Simulation summary

formula & symmetry & functional & remark & total magnetic moment per atom [μB per atom] \\
\hline
monoclinic BiMoSbSe$_5$ & P2$_1$/c & r²SCAN+rVV10 & - & 0.00 \\
MgAg4 & I4/m & r²SCAN+rVV10 & - & 0.00 \\
SrZr2VN5 & P63/mmc & DFT-r2SCAN & - & 0.00 \\
orthorhombic MgFeGa & Pnma & DFT-r2SCAN & the magnetic order is undecided & 0.79 \\
orthorhombic Pd$_2$O(SO$_4$) & Cmce & r²SCAN+rVV10 & - & 0.00 \\
orthorhombic K$_2$CuNbSe$_4$ & Fddd & HSEsol & - & 0.00 \\
orthorhombic Ti$_2$NbO$_5$ & Pca2$_1$ & r²SCAN+U & the magnetic order is undecided & 0.00 \\
trigonal B$_2$PS & P$\bar{3}$m1 & r²SCAN+rVV10 & - & 0.00 \\
BaGa2MoS6 & P63/mcm & DFT-r2SCAN & the magnetic order is undecided & 0.00 \\
triclinic HfNbSi$_2$ & P1 & DFT-r2SCAN & - & 0.00 \\
Ru2AgGe & P-1 & DFT-r2SCAN & - & 0.00 \\
orthorhombic Co$_2$GaB & Pmm2 & DFT-r2SCAN & - & 0.03 \\
rhombohedral Ru$_6$Si & R$\bar{3}$m & DFT-r2SCAN & - & 0.00 \\
monoclinic Li$_2$Nb$_3$O$_3$ & C2/m & DFT-r2SCAN & - & 0.00 \\
Ni2PtO4 & Cmmm & DFT-HSE06 & - & 0.00 \\
trigonal CaSn$_8$ & P$\bar{3}$m1 & DFT-r2SCAN & - & 0.00 \\